Simulation summary

Within r2SCAN+rVV10, a free-standing (110) slab of polar orthorhombic (Pca21) HfO2 with 8 cation layers (polar direction c, surface excess of 1 O per 36 Å² on each side, as peroxo species) (remark: not checked against measurements) is found to have a diagonal component of the surface stress tensor along the 5.04 Å cell edge (tension positive) of -3.14 N/m, a surface stress component perpendicular to the 5.04 Å axis (positive in tension) of 2.78 N/m and a shear surface stress along the 5.04 Å cell edge (absolute value) of 1.09 N/m.